- zircon-type HfSiO4, migration of the phosphorus interstitial, path: the lowest for long-range travel along one line, charge -1: r²SCAN (remark: not checked against measurements) activation barrier for hopping 0.98 eV, migration volume (positive if pressure raises the barrier) -0.5 Å^3, strain derivative of the migration barrier for biaxial strain in the (001) plane (tensile positive) -73 meV/%, lower limit over orientations of the slope of hopping barrier versus tensile strain, uniaxial loading along [100] -95 meV/%, maximum strain derivative of the migration barrier over orientations, uniaxial stress along [100] (tensile strain positive) 26 meV/%
- 4H-SiC, vacancy-assisted diffusion of substitutional antimony on silicon sites, path: the lowest for long-range travel within one plane, charge +1: r²SCAN (remark: not checked against measurements) activation barrier for hopping 5.92 eV
- TiC [Fm-3m, cubic], migration of the silicon interstitial: HSE06 on r2SCAN geometries (remark: not checked against measurements; a hybrid on so coarse a k-mesh is unreliable in a metal) E_m (3D) 2.91 eV
- diffusion of the Rh vacancy in bulk CsCl-type RhAl: r²SCAN (remark: not checked against measurements) barrier to migration 3.64 eV
- hcp Ti, titanium vacancy (V_Ti) diffusion, path: a nearest-neighbour hop in the basal plane: GGA-PBEsol activation barrier for hopping 0.52 eV
- TiSi2 [Fddd, orthorhombic], silicon vacancy, lattice parameters ordered a < b < c: RPBE (remark: the same calculation in r2SCAN missed its lab check on diffusion in compounds) a-axis diffusion barrier 0.42 eV, activation energy for diffusion along a (formation + migration), stoichiometric crystal at 300 °C 2.76 eV, E_m along b 0.42 eV, activation energy for diffusion along b (formation + migration), stoichiometric crystal at 300 °C 2.76 eV, migration energy along the c axis 0.67 eV, E_a of diffusion along [001], formation energy included, stoichiometric material at 300 °C 3.00 eV
- MgO [Fm-3m, cubic], migration of the nitrogen interstitial, path: the lowest for long-range travel, charge +1: GGA-PBEsol (remark: not checked against measurements) activation barrier for hopping 2.21 eV, migration volume (positive if pressure raises the barrier) 0.0 Å^3
- TiB2 [P6/mmm, hexagonal], migration of the silver interstitial: r²SCAN (remark: not checked against measurements) migration barrier within the (001) plane 1.93 eV, E_m (3D) 2.65 eV, relative energy of the true interstitial configuration, referenced to the most stable configuration with the atom on a host site 1.49 eV, direct interstitial hopping barrier (no intermediate substitutional configuration) 0.45 eV
- wurtzite GaN [P6_3mc, hexagonal], migration of the calcium interstitial, path: the lowest for long-range travel within one plane, charge +2: HSE06 (remark: not checked against measurements) activation barrier for hopping 1.32 eV, migration volume (positive if pressure raises the barrier) 2.0 Å^3, strain derivative of the migration barrier for biaxial strain in the (001) plane (tensile positive) 227 meV/%, lower limit over orientations of the slope of hopping barrier versus tensile strain, uniaxial loading along [100] 76 meV/%, maximum strain derivative of the migration barrier over orientations, uniaxial stress along [100] (tensile strain positive) 78 meV/%
- fcc Ir, vacancy-assisted diffusion of substitutional vanadium on iridium sites, path: the lowest for long-range travel: GGA-PBEsol activation barrier for hopping 2.64 eV
- NiSi [Pnma], Al migration by the interstitial mechanism, axes b < a < c: r²SCAN (remark: not checked against measurements) migration barrier E_m (∥ [010]) 1.55 eV, migration barrier within the (100) plane 1.81 eV, E_m (3D) 1.93 eV, solution energy at the highest saddle point, relative to bulk Al 3.76 eV, relative energy of the true interstitial configuration, referenced to the most stable configuration with the atom on a host site 0.75 eV, direct interstitial hopping barrier (no intermediate substitutional configuration) 1.06 eV
- atomic Al(ads) on the Al/Ni-terminated (110) plane of CsCl-type NiAl, unreconstructed: GGA-PBEsol (remark: the same calculation in r2SCAN missed its lab check on pure metals' adatoms) migration energy E_m for motion along [001] 0.39 eV, Q_∥ (E_f + E_m) for diffusion parallel to [001], stoichiometric crystal at 300 °C 1.57 eV, migration energy perpendicular to [001] 0.60 eV, diffusion activation energy Q = E_f + E_m across [001], stoichiometric crystal at 300 °C 1.78 eV
- ZrN [Fm-3m, cubic], vacancy-mediated migration of nickel, N-site substitutional–vacancy pair, vacancy also on the N site: HSE06 on r2SCAN geometries (remark: not checked against measurements; a hybrid on so coarse a k-mesh is unreliable in a metal; activation energies built on it missed their lab check) E_m (3D) 2.97 eV
- the Cu vacancy on Al/Cu-terminated D513 Cu2Al3(10-10), ideal cut, lowest-energy termination: r²SCAN (remark: this method missed its lab check on pure metals' adatoms; its lowest form is Cu vacancy plus Al on Cu's site plus Cu on Al's site; this ideal face wouldn't be stable in equilibrium) migration energy E_m for motion along [010] 1.56 eV, diffusion barrier along [010] measured from the lowest-energy metastable state on the pathway 1.48 eV, migration energy perpendicular to [010] 1.10 eV, migration energy perpendicular to [010] referenced to the lowest metastable state on the path 1.02 eV
- atomic Si(ads) on the Si/Zr-terminated (001) plane of CrB-type ZrSi, unreconstructed: r²SCAN (remark: this method missed its lab check on pure metals' adatoms; this ideal face wouldn't be stable in equilibrium) migration energy E_m for motion along [100] 1.24 eV, migration energy perpendicular to [100] 2.13 eV
- diamond-cubic Ge [Fd-3m, cubic], migration of the vanadium interstitial, path: the lowest for long-range travel, charge +1: r²SCAN activation barrier for hopping 0.63 eV